formula & space group & case & method & remark & result \\
\hline
CoCu2Al4 & C2/m & (100) surface, 12.5 Å film & r²SCAN & - & surface energy 1.15 J/m2 \\
LaIr$_2$Zn$_2$B & P4/mmm, no. 123 & neutral antisite Zn on the B sublattice, 24-atom cell, from the pure elements & LDA & doubtful: it includes the strain energy of another functional's geometry & formation energy 1.74 eV \\
MgAu6Ag & No. 187 & neutral Au vacancy (VAu) (site 1 of 2), 24-atom simulation cell, with respect to the elemental phases & HSE06 & doubtful: it includes the strain energy of another functional's geometry & formation energy 0.67 eV \\
Ca2Au3Al4Si2 & Cmmm & (110) surface, 12.2 Å film & PBEsol & - & surface energy 1.15 J/m2 \\
MgCrP2O7 & No. 5 & neutral O vacancy (VO) (site 3 of 4), 33 atoms/cell & r2SCAN+rVV10 & - & net spin moment of the cell 12 μB; largest spin moment on one atom 3.353 μB \\
GeSeTe & No. 25 & free-standing 2D crystal, layer count 3 & HSE06+D3(BJ) & - & computed band gap 0.00 eV \\
Mo4Ru5Rh3Co4 & Fmm2 & - & PBEsol & - & volume 13.0 Å³/atom \\
SnS (001) & No. 19 & 19.4 Å slab & WC & doubtful: it includes the strain energy of another functional's geometry & surface energy 0.26 J/m2 \\
Hf3Cu4Si2 & P-62m & (10-10) surface, 21.6 Å film & HSE06 & - & density of states within about 0.2 eV of the Fermi level 0.287 states/eV per atom \\
CaMn6As4 & No. 187 & neutral Mn vacancy (VMn) (11-fold site), 33 atoms/cell & BEEF-vdW & not the ground state & density of states within about 0.4 eV of the Fermi level 0.740 states/eV per atom; spin polarisation near the Fermi level -6.47 %; net spin moment of the cell 48.32 μB; largest spin moment on one atom 3.244 μB \\
HfNb4N5 (100) & No. 87 & 10.5 Å slab & HISS & - & computed band gap 0.00 eV \\
Ca7In3O2 & No. 65 & neutral In vacancy (VIn) (next to 10 Ca and 2 In), 24-atom simulation cell, with respect to the elemental phases & LDA & doubtful: it includes the strain energy of another functional's geometry & formation energy 2.59 eV \\